Simulation summary

Al₂SrTe₄ (I422)
functional: PBEsol
enthalpy of formation: -0.8 eV/atom

InGa2AlSb4 (Cm)
functional: r²SCAN+rVV10
remark: doubtful: it includes the strain energy of another functional's geometry
enthalpy of formation: -0.2 eV/atom

Nb3AlCN (P-3m1)
functional: HSE06
remark: doubtful: it includes the strain energy of another functional's geometry
enthalpy of formation: -0.8 eV/atom

AgCaAs (I4/mmm)
functional: HSE06
enthalpy of formation: -0.7 eV/atom

Sr₂PBr (I4₁/amd)
functional: r2SCAN
enthalpy of formation: -1.9 eV/atom

Mg₆S₅Te (Cm)
functional: vdW-DF
remark: doubtful: it includes the strain energy of another functional's geometry
enthalpy of formation: -1.5 eV/atom

AlAgS₂ (C2/c)
functional: PBEsol
remark: doubtful: it relaxed to a cell whose proportions differ from the given one's by over 8%
enthalpy of formation: -0.7 eV/atom

Zr₄Hf₂BC₃ (C2)
functional: PET-OMAD-S (machine-learned potential)
enthalpy of formation: -0.7 eV/atom

Ag₂NaCl₃ (Immm)
functional: SevenNet-l3i5 (machine-learned potential)
enthalpy of formation: -0.9 eV/atom

ordered HgS₀.₇₅Se₀.₂₅ (Pmn2₁)
functional: PBEsol
enthalpy of formation: -0.2 eV/atom

In₅PBi₂Sb₂ (R3m)
functional: MACE-MPA-0 (machine-learned potential)
enthalpy of formation: 0.0 eV/atom

In3CuCl4 (I-42m)
functional: PBEsol
enthalpy of formation: -0.6 eV/atom